Calculations on MnCoNi6 in Pmm2 with MACE-MPA-0 (machine-learned potential) yield a VRH shear modulus G of 82.85 GPa and an E_VRH of 216.4 GPa.